Simulation summary

Zr₃PdZn₈ (Cm); DFT-PBEsol; density of states N(E) averaged over approximately EF ± 0.4 eV: 0.599 states/eV per atom
IrRh2CoAl4 (R-3m); DFT-HSE06; calculated electronic band gap: 0.0 eV
LaAg₄Sn (F-43m); BEEF-vdW; density of states N(E) averaged over approximately EF ± 0.4 eV: 0.583 states/eV per atom
InPS₂Se₂ (C2); PET-MAD-S 1.6 (machine-learned potential) (remark: without LO-TO splitting); highest optical phonon frequency at Γ: 526 cm-1